amorphous multicomponent oxide with In, Ga and Zn cations in a mole ratio of 10:1:1, O atom (bonded to 3 In; to 3 In and 1 Zn without the defect; 2.76 Å from the defect) at an O vacancy holding one H (charge +1; as H on metal; the missing O was bonded to 3 In; nearest metals In at 2.0 Å, In at 2.3 Å, In at 2.4 Å, In at 3.1 Å and In at 3.6 Å); HSE06 on r2SCAN geometries (remark: such values missed their lab check; a learned potential made the glass); quadrupole coupling C_Q of ¹⁷O: 3.69 MHz
amorphous multicomponent oxide with In, Ga and Zn cations in a mole ratio of 1:3:2, O atom (bonded to 2 In and 2 Ga; 3.92 Å from the defect) at an O vacancy (charge 0; the missing O was bonded to 1 In, 1 Ga and 1 Zn; nearest metals Zn at 1.5 Å, Ga at 1.6 Å, In at 2.5 Å, Ga at 3.1 Å and Ga at 3.1 Å); HSE06 on r2SCAN geometries (remark: such values missed their lab check; a learned potential made the glass; the sign means little, as η is near 1); quadrupole coupling C_Q of ¹⁷O: 3.51 MHz
amorphous InGaZnO₄ (a-InGaZnO₄), O atom (bonded to 3 Ga; 2.65 Å from the defect) at interstitial H (charge -1; as H on metal; nearest metals In at 1.9 Å, In at 2.2 Å, Ga at 2.6 Å, Ga at 2.6 Å and Zn at 2.8 Å); HSE06 on r2SCAN geometries (remark: such values missed their lab check; a learned potential made the glass; usually not the lowest form at this charge); quadrupole coupling C_Q of ¹⁷O: 6.13 MHz
amorphous multicomponent oxide with In, Ga and Zn cations in a mole ratio of 4:1:1, O atom (bonded to 3 In and 1 Ga at 2.11 to 2.19 Å), defect-free, quenched sample 3; HSE06 on r2SCAN geometries (remark: such values missed their lab check; a learned potential made the glass); quadrupole coupling C_Q of ¹⁷O: -2.47 MHz